Compound; Space group; Functional; Volume [A^3/atom]
Lu4IrCd; F-43m; DFT-r2SCAN; 24.3
ordered ZnSe0.8S0.2; #44; r²SCAN+rVV10; 21.8
NaBa2LaTi4O12; #139; DFT-r2SCAN; 12.2
VW2Mo2; #12; DFT-r2SCAN; 15.3